{"compound": "non-crystalline GaGeSe (atomic ratio Ga:Ge:Se = 22:5:73)", "method": "r2SCAN+rVV10", "remark": "a learned potential made the glass", "density [g/cm^3]": 4.493, "elastic modulus [GPa]": 22.0, "CN_avg": 2.74, "avg. bond length [Å]": 2.406, "formation energy [eV atom⁻¹]": -0.315}
{"compound": "non-crystalline GeSbSe (atomic ratio Ge:Sb:Se = 23:11:66)", "method": "r2SCAN with HSE06's shift", "remark": "a learned potential made the glass; this method failed a lab check: Tauc gap, between like materials", "theoretical Tauc gap [eV]": 1.68}
{"compound": "amorphous Zr95Sr5 oxide", "method": "r2SCAN+rVV10", "remark": "a learned potential made the glass", "density [g/cm^3]": 5.499, "elastic modulus [GPa]": 141, "average coordination number of the cations": 6.63, "avg. bond length [Å]": 2.164, "formation energy [eV atom⁻¹]": -3.66}
{"compound": "non-crystalline GeTeS (atomic ratio Ge:Te:S = 49:24:27)", "method": "r2SCAN with HSE06's shift", "remark": "a learned potential made the glass", "refractive index at a wavelength of 1550 nm": 3.947}
{"compound": "non-crystalline Si–Mg–O–N (31.1 at.% Si, 6.4 at.% Mg, 50.7 at.% O and 11.9 at.% N)", "method": "r2SCAN+rVV10", "remark": "a learned potential made the glass", "density [g/cm^3]": 2.552, "elastic modulus [GPa]": 98.9, "average coordination number of the cations": 4.08, "avg. bond length [Å]": 1.725, "formation energy [eV atom⁻¹]": -2.54}
{"compound": "non-crystalline SiAsSe (atomic ratio Si:As:Se = 12:29:59)", "method": "r2SCAN with HSE06's shift", "remark": "a learned potential made the glass; this method failed a lab check: Tauc gap, between like materials", "theoretical Tauc gap [eV]": 1.84}
{"compound": "amorphous Si55Ca45 oxynitride with 55% N", "method": "r2SCAN with HSE06's shift", "remark": "a learned potential made the glass", "theoretical Tauc gap [eV]": 4.37, "refractive index at a wavelength of 633 nm": 1.891}
{"compound": "amorphous In49Sn27Zn24 oxide", "method": "r²SCAN", "remark": "a learned potential made the glass", "static k value": 15.8}
{"compound": "non-crystalline Hf–Te–O (3.3 at.% Hf, 30 at.% Te and 66.7 at.% O)", "method": "r2SCAN with HSE06's shift", "remark": "a learned potential made the glass", "theoretical Tauc gap [eV]": 3.57, "refractive index at a wavelength of 633 nm": 2.168}
{"compound": "non-crystalline Nb–Ti–O (17.4 at.% Nb, 13.1 at.% Ti and 69.6 at.% O)", "method": "r2SCAN with HSE06's shift", "remark": "a learned potential made the glass", "theoretical Tauc gap [eV]": 4.06, "refractive index at a wavelength of 633 nm": 2.287}
{"compound": "non-crystalline Y–Sc–Zr–Hf–O (24.4 at.% Y, 8.1 at.% Sc, 3.5 at.% Zr, 2.7 at.% Hf and 61.2 at.% O)", "method": "r²SCAN", "remark": "a learned potential made the glass", "static k value": 18.2}
{"compound": "non-crystalline In–Sn–Zn–Ge–O (13.4 at.% In, 11.1 at.% Sn, 8 at.% Zn, 5.7 at.% Ge and 61.8 at.% O)", "method": "r²SCAN", "remark": "a learned potential made the glass", "static k value": 15.2}
{"compound": "non-crystalline Zn–In–Ga–O (29.9 at.% Zn, 9.2 at.% In, 6.9 at.% Ga and 54 at.% O)", "method": "r²SCAN", "remark": "a learned potential made the glass", "static k value": 13.3}
{"compound": "non-crystalline Si–P–O (23.3 at.% Si, 8.6 at.% P and 68.1 at.% O)", "method": "r²SCAN", "remark": "a learned potential made the glass", "static k value": 4.23}
{"compound": "non-crystalline Ga–Zn–Sn–Si–O (11.7 at.% Ga, 11.3 at.% Zn, 9.4 at.% Sn, 6.6 at.% Si and 60.9 at.% O)", "method": "r2SCAN with HSE06's shift", "remark": "a learned potential made the glass", "refractive index at a wavelength of 633 nm": 1.886}
{"compound": "non-crystalline Hf–Y–O–N (23.2 at.% Hf, 14.9 at.% Y, 48.3 at.% O and 13.6 at.% N)", "method": "r2SCAN+rVV10", "remark": "a learned potential made the glass", "density [g/cm^3]": 7.926, "elastic modulus [GPa]": 134, "average coordination number of the cations": 6.07, "avg. bond length [Å]": 2.196, "formation energy [eV atom⁻¹]": -3.30}
{"compound": "non-crystalline Ta–Hf–Al–O (14.4 at.% Ta, 10.6 at.% Hf, 7.1 at.% Al and 67.9 at.% O)", "method": "r2SCAN with HSE06's shift", "remark": "a learned potential made the glass", "theoretical Tauc gap [eV]": 4.86, "refractive index at a wavelength of 633 nm": 2.014}
{"compound": "non-crystalline SiBN:H (31 at.% Si, 23 at.% B, 19 at.% N and 27 at.% H, mass density 2.124 g cm⁻³)", "method": "r²SCAN", "remark": "a learned potential made the glass", "static k value": 9.25}
{"compound": "non-crystalline Mg–Si–Ta–O–N (21.2 at.% Mg, 15.5 at.% Si, 4.1 at.% Ta, 53.4 at.% O and 5.9 at.% N)", "method": "HSE06", "remark": "a learned potential made the glass", "theoretical energy gap including band tails [eV]": 4.51}
{"compound": "non-crystalline Zr–Al–Bi–O (15.5 at.% Zr, 11.8 at.% Al, 9.6 at.% Bi and 63.1 at.% O)", "method": "r2SCAN with HSE06's shift", "remark": "a learned potential made the glass", "theoretical Tauc gap [eV]": 4.14, "refractive index at a wavelength of 633 nm": 2.132}
{"compound": "non-crystalline Si–Y–O (27.6 at.% Si, 6.9 at.% Y and 65.5 at.% O)", "method": "r2SCAN+rVV10", "remark": "a learned potential made the glass", "density [g/cm^3]": 2.934, "elastic modulus [GPa]": 68.8, "average coordination number of the cations": 4.42, "avg. bond length [Å]": 1.815, "formation energy [eV atom⁻¹]": -3.13}
{"compound": "amorphous Ge30As27Sb9Te34", "method": "r2SCAN with HSE06's shift", "remark": "a learned potential made the glass", "refractive index at a wavelength of 1550 nm": 4.558}
{"compound": "non-crystalline Si:H (95 at.% Si and 5 at.% H, mass density 2.427 g cm⁻³)", "method": "r2SCAN+rVV10", "remark": "a learned potential made the glass", "elastic modulus [GPa]": 118, "CN_avg": 4.02, "avg. bond length [Å]": 2.334, "formation energy [eV atom⁻¹]": 0.272, "p [GPa]": 3.8}
{"compound": "non-crystalline InTeSe (atomic ratio In:Te:Se = 8:20:72)", "method": "r2SCAN+rVV10", "remark": "a learned potential made the glass", "density [g/cm^3]": 4.854, "elastic modulus [GPa]": 15.9, "CN_avg": 2.38, "avg. bond length [Å]": 2.550, "formation energy [eV atom⁻¹]": -0.0285}